Computed values

| Formula | Symmetry | Method | Result |
|---|---|---|---|
| Ta7Nb5 | Cmmm, orthorhombic | r2SCAN | tantalum 5d occupation number per atom 4.0; band center ε_5d − EF of occupied Ta states -1.70 eV; niobium 4d occupation number per atom 4.3; band center ε_4d − EF of occupied Nb states -1.66 eV |
| GaSn2 | R-3m, rhombohedral | r2SCAN | gallium 4s occupation number per atom 1.3; band center ε_4s − EF of occupied Ga states -5.63 eV; gallium 4p occupation number per atom 1.9; band center ε_4p − EF of occupied Ga states -3.79 eV; tin 5s occupation number per atom 1.5; band center ε_5s − EF of occupied Sn states -6.82 eV |
| CaCu3Ga4 | P4/mmm | r2SCAN | copper 3d occupation number per atom 9.7; band center ε_3d − EF of occupied Cu states -3.50 eV; gallium 4s occupation number per atom 1.2; band center ε_4s − EF of occupied Ga states -6.28 eV; gallium 4p occupation number per atom 2.3; band center ε_4p − EF of occupied Ga states -3.49 eV |
| C13H9NO2 | P21, monoclinic | r2SCAN+rVV10 | carbon 2p occupation number per atom 2.7; barycentre of the filled part of the C 2p band referenced to the valence band edge Ev -5.32 eV; hydrogen 1s occupation number per atom 0.6; barycentre of the filled part of the H 1s band referenced to the valence band edge Ev -6.48 eV; oxygen 2p occupation number per atom 4.4; barycentre of the filled part of the O 2p band referenced to the valence band edge Ev -4.49 eV |
| MnCoZn4 | C2/m, monoclinic | r2SCAN | manganese 3d occupation number per atom 5.8; band center ε_3d − EF of occupied Mn states -3.10 eV; cobalt 3d occupation number per atom 8.0; band center ε_3d − EF of occupied Co states -2.11 eV; zinc 3d occupation number per atom 10; band center ε_3d − EF of occupied Zn states -7.81 eV |
| SrPd6As4 | P-6m2, hexagonal | r2SCAN | palladium 4d occupation number per atom 9.2; band center ε_4d − EF of occupied Pd states -3.36 eV; arsenic 4s occupation number per atom 1.7; band center ε_4s − EF of occupied As states -11.63 eV; arsenic 4p occupation number per atom 3.6; band center ε_4p − EF of occupied As states -4.13 eV |
| CeSbN | P4/nmm, tetragonal | r2SCAN | antimony 5p occupation number per atom 3.3; band center ε_5p − EF of occupied Sb states -2.96 eV; nitrogen 2p occupation number per atom 3.7; band center ε_2p − EF of occupied N states -3.05 eV |
| Mn5Co24 | I-43m, cubic | r2SCAN | manganese 3d occupation number per atom 5.7; band center ε_3d − EF of occupied Mn states -2.52 eV; cobalt 3d occupation number per atom 7.8; band center ε_3d − EF of occupied Co states -2.95 eV |
| C10H6CaN4O4 | I41/amd, tetragonal | r2SCAN+rVV10 | hydrogen 1s occupation number per atom 0.7; barycentre of the filled part of the H 1s band referenced to the valence band edge Ev -5.91 eV |
| Cd2Br3F | C2/m, monoclinic | r2SCAN+rVV10 | cadmium 4d occupation number per atom 10; barycentre of the filled part of the Cd 4d band referenced to the valence band edge Ev -6.84 eV; bromine 4p occupation number per atom 5.6; barycentre of the filled part of the Br 4p band referenced to the valence band edge Ev -1.43 eV; fluorine 2p occupation number per atom 5.8; barycentre of the filled part of the F 2p band referenced to the valence band edge Ev -2.99 eV |
| BaLa2Ni9 | R-3m, rhombohedral | r2SCAN | barium 5p occupation number per atom 5.8; band center ε_5p − EF of occupied Ba states -13.05 eV; lanthanum 5d occupation number per atom 2.6; band center ε_5d − EF of occupied La states -2.77 eV; lanthanum 4f occupation number per atom 0.3; band center ε_4f − EF of occupied La states -1.82 eV |
| Cr2TiO4 | I41/amd | r2SCAN+U | chromium 3d occupation number per atom 4.4; barycentre of the filled part of the Cr 3d band referenced to the valence band edge Ev -1.81 eV; titanium 3d occupation number per atom 2.0; barycentre of the filled part of the Ti 3d band referenced to the valence band edge Ev -5.00 eV; oxygen 2p occupation number per atom 5.0; barycentre of the filled part of the O 2p band referenced to the valence band edge Ev -4.72 eV |
| BaSr5In6 | Cmmm, orthorhombic | r2SCAN | barium 5p occupation number per atom 5.9; band center ε_5p − EF of occupied Ba states -13.91 eV; indium 5s occupation number per atom 1.6; band center ε_5s − EF of occupied In states -5.13 eV; indium 5p occupation number per atom 2.6; band center ε_5p − EF of occupied In states -1.18 eV |
| Ti4RhGa3 | P4/mmm | r2SCAN | titanium 3d occupation number per atom 2.9; band center ε_3d − EF of occupied Ti states -1.90 eV; rhodium 4d occupation number per atom 8.3; band center ε_4d − EF of occupied Rh states -3.32 eV; gallium 4s occupation number per atom 1.2; band center ε_4s − EF of occupied Ga states -7.21 eV |
| BiSc6Te5 | C2/m, monoclinic | r2SCAN+rVV10 | bismuth 6s occupation number per atom 1.7; band center ε_6s − EF of occupied Bi states -11.70 eV; bismuth 6p occupation number per atom 4.0; band center ε_6p − EF of occupied Bi states -3.06 eV; scandium 3d occupation number per atom 2.0; band center ε_3d − EF of occupied Sc states -2.79 eV |
| RbTl2Ni2F7 | I4/mmm, tetragonal | r2SCAN+U | rubidium 4p occupation number per atom 6.0; barycentre of the filled part of the Rb 4p band referenced to the valence band edge Ev -8.08 eV; thallium 6s occupation number per atom 1.8; barycentre of the filled part of the Tl 6s band referenced to the valence band edge Ev -2.22 eV; thallium 6p occupation number per atom 0.5; barycentre of the filled part of the Tl 6p band referenced to the valence band edge Ev -3.15 eV |
| Ti3CoAl3Si2 | P-62m | r2SCAN | silicon 3p occupation number per atom 3.1; band center ε_3p − EF of occupied Si states -3.75 eV |
| Ba6Ru3O12Cl2 | P-3m1, trigonal | r2SCAN | barium 5p occupation number per atom 5.9; barycentre of the filled part of the Ba 5p band referenced to the valence band edge Ev -12.17 eV; ruthenium 4d occupation number per atom 5.7; barycentre of the filled part of the Ru 4d band referenced to the valence band edge Ev -4.40 eV; oxygen 2p occupation number per atom 5.0; barycentre of the filled part of the O 2p band referenced to the valence band edge Ev -3.34 eV |
| C13H11ClO3 | P21, monoclinic | r2SCAN+rVV10 | carbon 2p occupation number per atom 2.7; barycentre of the filled part of the C 2p band referenced to the valence band edge Ev -5.12 eV; hydrogen 1s occupation number per atom 0.7; barycentre of the filled part of the H 1s band referenced to the valence band edge Ev -5.75 eV; oxygen 2p occupation number per atom 4.5; barycentre of the filled part of the O 2p band referenced to the valence band edge Ev -3.99 eV |
| Y6C2O2N | C2/m, monoclinic | r2SCAN | nitrogen 2p occupation number per atom 4.2; band center ε_2p − EF of occupied N states -3.49 eV |
| Ag2(NO3)Br | Pnma, orthorhombic | r2SCAN | oxygen 2p occupation number per atom 4.5; barycentre of the filled part of the O 2p band referenced to the valence band edge Ev -4.44 eV |
| La3Rh2Ge4 | C2/m, monoclinic | r2SCAN | germanium 4s occupation number per atom 1.4; band center ε_4s − EF of occupied Ge states -8.68 eV; germanium 4p occupation number per atom 2.7; band center ε_4p − EF of occupied Ge states -2.72 eV |
| AgCuZrSe3 | P21/m, monoclinic | r2SCAN | silver 4d occupation number per atom 9.9; barycentre of the filled part of the Ag 4d band referenced to the valence band edge Ev -4.03 eV; copper 3d occupation number per atom 9.7; barycentre of the filled part of the Cu 3d band referenced to the valence band edge Ev -2.72 eV; zirconium 4d occupation number per atom 2.7; selenium 4p occupation number per atom 4.7 |
| MnSb2O6 | C2/m | r2SCAN+U | manganese 3d occupation number per atom 5.1; band center ε_3d − EF of occupied Mn states -2.50 eV; antimony 5s occupation number per atom 0.8; band center ε_5s − EF of occupied Sb states -10.23 eV; antimony 5p occupation number per atom 1.1; band center ε_5p − EF of occupied Sb states -6.81 eV |